At the r2SCAN level, Al3AgSc2 (P-6m2) shows a width of the hyperbolic region of 0.00 eV and an absorptive part ε_2 of the interband dielectric function averaged from 800 to 2500 nm of 29.
According to r2SCAN, GaCuHf (P6_3mc) has a width of the hyperbolic region of 0.01 eV and an absorptive part ε_2 of the interband dielectric function averaged from 800 to 2500 nm of 23.
According to r2SCAN, Sc6C2O (C2/m) has a width of the hyperbolic region of 0.00 eV and an absorptive part ε_2 of the interband dielectric function averaged from 800 to 2500 nm of 18.
According to r2SCAN, SrScB2O6 (R-3) has a width of the hyperbolic region of 0.00 eV and an absorptive part ε_2 of the interband dielectric function averaged from 800 to 2500 nm of 2.9.
According to r2SCAN, Mo3W2Sc (P4/mmm) has a width of the hyperbolic region of 0.00 eV and an absorptive part ε_2 of the interband dielectric function averaged from 800 to 2500 nm of 50.
At the r2SCAN level, Zn4Cu3Pd (P4/mmm) shows a width of the hyperbolic region of 0.00 eV and an absorptive part ε_2 of the interband dielectric function averaged from 800 to 2500 nm of 14.
At the r2SCAN level, Ga4Pd3La (P4/mmm) shows a width of the hyperbolic region of 0.00 eV and an absorptive part ε_2 of the interband dielectric function averaged from 800 to 2500 nm of 35.
At the r2SCAN level, In8Ag3Sr3 (Immm) shows a width of the hyperbolic region of 0.00 eV and an absorptive part ε_2 of the interband dielectric function averaged from 800 to 2500 nm of 38.
According to r2SCAN, Ni9Mg2La (R-3m) has a width of the hyperbolic region of 0.00 eV and an absorptive part ε_2 of the interband dielectric function averaged from 800 to 2500 nm of 55.
According to r2SCAN, PtRh5 (P4/mmm) has a width of the hyperbolic region of 0.00 eV and an absorptive part ε_2 of the interband dielectric function averaged from 800 to 2500 nm of 64.
At the r2SCAN level, Co3YSi2 (Imma) shows a width of the hyperbolic region of 0.00 eV and an absorptive part ε_2 of the interband dielectric function averaged from 800 to 2500 nm of 35.
According to r2SCAN, Zn8Mg3Y3 (Immm) has a width of the hyperbolic region of 0.00 eV and an absorptive part ε_2 of the interband dielectric function averaged from 800 to 2500 nm of 45.
At the r2SCAN level, BiPd (P6_3/mmc) shows a width of the hyperbolic region of 0.00 eV and an absorptive part ε_2 of the interband dielectric function averaged from 800 to 2500 nm of 41.
According to r2SCAN, Zn9YCa2 (R-3m) has a width of the hyperbolic region of 0.00 eV and an absorptive part ε_2 of the interband dielectric function averaged from 800 to 2500 nm of 42.
At the r2SCAN level, LaCuGa3 (I4mm) shows a width of the hyperbolic region of 0.00 eV and an absorptive part ε_2 of the interband dielectric function averaged from 800 to 2500 nm of 39.
According to r2SCAN+rVV10, Sn8Sb3 (R-3m) has a width of the hyperbolic region of 0.00 eV and an absorptive part ε_2 of the interband dielectric function averaged from 800 to 2500 nm of 71.
At the r2SCAN level, NiZr2Si (Amm2) shows a width of the hyperbolic region of 0.00 eV and an absorptive part ε_2 of the interband dielectric function averaged from 800 to 2500 nm of 35.
At the r2SCAN level, GaAu6Zr (C2/m) shows a width of the hyperbolic region of 0.00 eV and an absorptive part ε_2 of the interband dielectric function averaged from 800 to 2500 nm of 47.
According to r2SCAN, CuCo3 (R-3m) has a width of the hyperbolic region of 0.00 eV and an absorptive part ε_2 of the interband dielectric function averaged from 800 to 2500 nm of 32.
At the r2SCAN level, Ag2Mg10La (Fmmm) shows a width of the hyperbolic region of 0.00 eV and an absorptive part ε_2 of the interband dielectric function averaged from 800 to 2500 nm of 54.
According to r2SCAN, Hf6InGa (P4/mmm) has a width of the hyperbolic region of 0.00 eV and an absorptive part ε_2 of the interband dielectric function averaged from 800 to 2500 nm of 49.
According to r2SCAN, Al6Y5La (Immm) has a width of the hyperbolic region of 0.00 eV and an absorptive part ε_2 of the interband dielectric function averaged from 800 to 2500 nm of 24.
According to r2SCAN, Au2AgPtCa4 (R-3m) has a width of the hyperbolic region of 0.00 eV and an absorptive part ε_2 of the interband dielectric function averaged from 800 to 2500 nm of 9.7.
According to r2SCAN, Ga4Au3Sr (P4/mmm) has a width of the hyperbolic region of 0.00 eV and an absorptive part ε_2 of the interband dielectric function averaged from 800 to 2500 nm of 38.
According to r2SCAN, Zn6Pt3La2 (P-62m) has a width of the hyperbolic region of 0.00 eV and an absorptive part ε_2 of the interband dielectric function averaged from 800 to 2500 nm of 51.
At the r2SCAN level, BiSnPd2La (P4/nmm) shows a width of the hyperbolic region of 0.00 eV and an absorptive part ε_2 of the interband dielectric function averaged from 800 to 2500 nm of 24.
At the r2SCAN level, TlNaN (C2/m) shows a width of the hyperbolic region of 0.43 eV and an absorptive part ε_2 of the interband dielectric function averaged from 800 to 2500 nm of 28.
At the r2SCAN level, Ca2Rh5ZnAs2 (P4/mbm) shows a width of the hyperbolic region of 0.00 eV and an absorptive part ε_2 of the interband dielectric function averaged from 800 to 2500 nm of 36.
At the r2SCAN level, Zn3Ag2Cu (Cmmm) shows a width of the hyperbolic region of 0.00 eV and an absorptive part ε_2 of the interband dielectric function averaged from 800 to 2500 nm of 29.
At the r2SCAN level, RuWB4 (P-6m2) shows a width of the hyperbolic region of 0.00 eV and an absorptive part ε_2 of the interband dielectric function averaged from 800 to 2500 nm of 27.
At the r2SCAN level, Mg3RhSn2 (Immm) shows a width of the hyperbolic region of 0.00 eV and an absorptive part ε_2 of the interband dielectric function averaged from 800 to 2500 nm of 26.
At the r2SCAN level, InPd2Dy2 (P4/mbm) shows a width of the hyperbolic region of 0.00 eV and an absorptive part ε_2 of the interband dielectric function averaged from 800 to 2500 nm of 42.